Calculated properties

Mn substituting for Al, Ga or In at the In$_{0.5}$Al$_{0.5}$P/In$_{0.5}$Ga$_{0.5}$P(001) interface, 1.55 x 10^14 cm^-2 by DFT-HSE06 → segregation energy (from the interior of In0.5Ga0.5P) 0.01 eV, segregation energy (from the interior of In0.5Al0.5P) -0.08 eV, partition energy (inside In0.5Al0.5P less inside In0.5Ga0.5P) 0.09 eV
Ge substituting for Si at the PtSi(110)/Si(111) interface, 0.65 x 10^14 cm^-2 by DFT-r2SCAN (remark: an idealized interface; this method failed its lab check) → segregation energy (from the interior of Si) -0.06 eV, segregation energy (from the interior of PtSi) -0.51 eV, shift of the electron barrier (doped less clean) 0.00 eV
Sn substituting for Si at the C49-TiSi$_2$(131)/Si(111) interface, 1.3 x 10^14 cm^-2 by DFT-HSE06 (remark: a nearly equal site gives another shift; an idealized interface; the same calculation in r2SCAN failed its lab check) → segregation energy (from the interior of Si) -0.36 eV, segregation energy (from the interior of C49-TiSi2) -1.10 eV, partition energy (inside C49-TiSi2 less inside Si) 0.74 eV, shift of the electron barrier (doped less clean) -0.21 eV
Tl_Ge or Tl_Si at the Ge/Si$_{0.25}$Ge$_{0.75}$(001) heterointerface, 0.79 x 10^14 cm^-2 by DFT-r2SCAN (remark: the alloy is an ordered stand-in) → segregation energy (from the interior of Si0.25Ge0.75) -0.09 eV, segregation energy (from the interior of Ge) 0.03 eV
N substituting for Si at the TiSi(010)/Si(110) interface, 0.8 x 10^14 cm^-2 by DFT-r2SCAN (remark: another sort of site lies lower; a nearly equal site gives another shift; the contact is strongly strained; an idealized interface; this method failed its lab check) → segregation energy (from the interior of Si) -2.24 eV, segregation energy (from the interior of TiSi) -1.60 eV
P substituting for Si at the TiSi(101)/Si(001) interface, 1.69 x 10^14 cm^-2 by DFT-r2SCAN (remark: an idealized interface; this method failed its lab check) → segregation energy (from the interior of Si) -0.95 eV, segregation energy (from the interior of TiSi) 0.02 eV, partition energy (inside TiSi less inside Si) -0.96 eV, shift of the electron barrier (doped less clean) -0.03 eV
As in place of Ge at the interface of GeO2 on Ge(001), 1.55×10¹⁴ per cm² by DFT-r2SCAN (remark: a nearly equal site gives another shift; an idealized interface; this method failed its lab check) → segregation energy (from the interior of Ge) -0.07 eV
W_Ti at the C49-TiSi$_2$(010)/Si$_{0.5}$Ge$_{0.5}$(001) interface, 0.81 x 10^14 cm^-2 by DFT-r2SCAN (remark: an idealized interface; this method failed its lab check) → segregation energy (from the interior of C49-TiSi2) -0.87 eV, shift of the electron barrier (doped less clean) -0.03 eV
interfacial F_i in Si$_{0.5}$Ge$_{0.5}$/Si(111), 1.95 x 10^14 cm^-2 by DFT-r2SCAN (remark: the alloy is an ordered stand-in) → segregation energy (from the interior of Si) -0.02 eV, segregation energy (from the interior of Si0.5Ge0.5) -0.01 eV, partition energy (inside Si0.5Ge0.5 less inside Si) -0.02 eV
interfacial O_i in Si$_{0.75}$Ge$_{0.25}$/Si(001), 1.69 x 10^14 cm^-2 by DFT-HSE06 (remark: the alloy is an ordered stand-in; a nearly equal site gives another shift) → segregation energy (from the interior of Si) -0.05 eV, segregation energy (from the interior of Si0.75Ge0.25) 0.02 eV, partition energy (inside Si0.75Ge0.25 less inside Si) -0.07 eV, shift of the band offsets (Si0.75Ge0.25 less Si) 0.08 eV
B substituting for Si at the TiN(001)/Si(001) interface, 1.35 x 10^14 cm^-2 by DFT-HSE06 (remark: an idealized interface; the same calculation in r2SCAN failed its lab check) → segregation energy (from the interior of Si) -0.71 eV
W dopant on the interfacial Ni site of the NiGe(101)/Ge(111) contact, 0.9 x 10^14 cm^-2 by DFT-r2SCAN (remark: an idealized interface; this method failed its lab check) → segregation energy (from the interior of NiGe) -0.64 eV, shift of the electron barrier (doped less clean) 0.02 eV
Ti occupying the Si site at the SiO$_2$/Si(001) boundary, abrupt model, 1.69 x 10^14 cm^-2 by DFT-r2SCAN (remark: another sort of site lies lower; an idealized interface; this method failed its lab check) → segregation energy (from the interior of Si) -2.79 eV, potential step from the dopant (rise of SiO2's bands against Si's) 0.00 eV
interfacial Co_Ni in NiSi$_2$(110)/Si(110), 1.59 x 10^14 cm^-2 by DFT-r2SCAN (remark: an idealized interface; this method failed its lab check) → segregation energy (from the interior of NiSi2) 0.11 eV, shift of the electron barrier (doped less clean) 0.01 eV
Ti$_5$Si$_3$(0001)//Si$_{0.5}$Ge$_{0.5}$(111) interface, Se on Ge/Si site, 0.63 x 10^14 cm^-2 by DFT-r2SCAN (remark: another sort of site lies lower; the contact is strongly strained; an idealized interface; this method failed its lab check) → segregation energy (from the interior of Si0.5Ge0.5) -2.66 eV, segregation energy (from the interior of Ti5Si3) -0.74 eV
substitutional As on Ge or Si sites at the Si/Si$_{0.75}$Ge$_{0.25}$(001) heterointerface, 0.83 x 10^14 cm^-2 by DFT-r2SCAN (remark: the alloy is an ordered stand-in) → segregation energy (from the interior of Si0.75Ge0.25) 0.00 eV, segregation energy (from the interior of Si) 0.01 eV